Simulation summary

compound  space group  functional  result
RbSeH·H2O  Cmc21  r2SCAN+rVV10  nearest neighbours (O–H) 0.99 Å; nearest neighbours (H–Se) 1.47 Å; nearest neighbours (Rb–O) 3.04 Å
Ir3In2Sn2  C2/m  r2SCAN  nearest neighbours (Ir–Ir) 2.68 Å; nearest neighbours (Ir–In) 2.69 Å; nearest neighbours (Ir–Sn) 2.70 Å
Ru-1212  P4/mmm  r2SCAN+U  nearest neighbours (Cu–O) 1.93 Å; nearest neighbours (Ru–O) 1.93 Å; nearest neighbours (Gd–O) 2.43 Å; nearest neighbours (Sr–O) 2.74 Å
Ta2Ni2Ga  Cmmm  r2SCAN  nearest neighbours (Ni–Ga) 2.44 Å; nearest neighbours (Ni–Ni) 2.44 Å; nearest neighbours (Ta–Ni) 2.64 Å